Q: What does PBEsol give for N substituting for O (next to 2 Mg and 2 Zn) in MgZn2O3 (Cmc21) (16.7% N)?
A: The lattice parameter a is 9.914 Å, the lattice parameter b is 5.607 Å, the lattice parameter c is 5.165 Å, the avg. dopant–NN distance (4 neighbors) is 1.995 Å and the relative change in volume per atom is 0.904 %.

Q: What does r²SCAN+rVV10 give for MoWTe4 (Pmmn, orthorhombic) (remark: doubtful: it includes the strain energy of another functional's geometry)?
A: The ΔE_f is -0.18 eV atom⁻¹.